Calculated properties

InCl [Cmcm] by a calculation of masses (PBEsol's bands fitted to HSE06's, without spin-orbit coupling) => conduction-band DOS effective mass from HSE06 0.48 m_0, HSE06 electron effective mass along the lightest direction 0.18 m_0, smallest HSE06 direct gap between the first and second conduction bands near the band edge 1.34 eV, assured DOS mass md* for electrons from HSE06 0.45 m_0, HSE06 limited electron DOS mass 0.45 m_0